Simulation summary

rhombohedral elemental antimony, pressure: 1.5 GPa | GGA-PBE (remark: doubtful: the k-mesh, or the interpolation on it, may be too coarse) | D(E) averaged from about 0.2 eV below to about 0.2 eV above EF: 0.065 states/eV per atom
dipalladium silicide in #139 | RPBE | D(E) averaged from about 0.2 eV below to about 0.2 eV above EF: 0.441 states/eV per atom | average Fermi velocity: 7.030 10⁵ m/s
ruthenium metal in #225 | GGA-PBEsol | D(E) averaged from about 0.2 eV below to about 0.2 eV above EF: 1.045 states/eV per atom | average Fermi velocity: 6.956 10⁵ m/s | G_VRH: 208.4 GPa | polycrystalline Young's modulus (Hill): 520.3 GPa | c11: 527.6 GPa | c44: 275.9 GPa [measured: Ru (hcp, P63/mmc): shear modulus 173 GPa, Young's modulus 422 GPa]
AgCrF3 in I4/mcm, spins ferromagnetic | PBE+U | D(E) averaged from about 0.2 eV below to about 0.2 eV above EF: 0.258 states/eV per atom | spin polarization P close to the Fermi level: 76.94 % | largest local magnetic moment (spin contribution): 3.493 μB
Ti₃SeS₂ in #187 | GFN1-xTB (tight binding) | D(E) averaged from about 0.2 eV below to about 0.2 eV above EF: 2.541 states/eV per atom | G_VRH: 39.41 GPa | polycrystalline Young's modulus (Hill): 102.0 GPa | c11: 113.4 GPa | c12: 41.43 GPa | c13: 73.07 GPa
Nb2MoRu3Si3 in Amm2 | r2SCAN+rVV10 | D(E) averaged from about 0.2 eV below to about 0.2 eV above EF: 0.657 states/eV per atom
Sn4SiGe5 in Imm2, -1.5% biaxial strain in the (001) plane | GGA-PBE | D(E) averaged from about 0.2 eV below to about 0.2 eV above EF: 0.104 states/eV per atom | strain-induced change in total energy: 3.504 meV atom⁻¹ | mean in-plane stress σ∥ (positive = tensile): -1.317 GPa
ordered RuBr₁.₅I₁.₅ in #38, (100) in-plane biaxial strain of +0.8% | GGA-PBE | D(E) averaged from about 0.2 eV below to about 0.2 eV above EF: 0.782 states/eV per atom
Sn₈AuPd in #21, +1.5% biaxial strain in (001), no Poisson relaxation | WC (remark: doubtful) | D(E) averaged from about 0.2 eV below to about 0.2 eV above EF: 0.436 states/eV per atom
VPbO₂Se in #123, constrained to the PbZrO₂Se lattice | GGA-PBE | D(E) averaged from about 0.2 eV below to about 0.2 eV above EF: 0.422 states/eV per atom | spin polarization P close to the Fermi level: 94.12 % | largest local magnetic moment (spin contribution): 1.290 μB
ordered Hf₀.₅Ti₀.₅Si in #11 | SCAN | D(E) averaged from about 0.2 eV below to about 0.2 eV above EF: 0.259 states/eV per atom
tetragonal Ni₂BaAs₂, pressure: 3 GPa | GGA-PBE | D(E) averaged from about 0.2 eV below to about 0.2 eV above EF: 0.766 states/eV per atom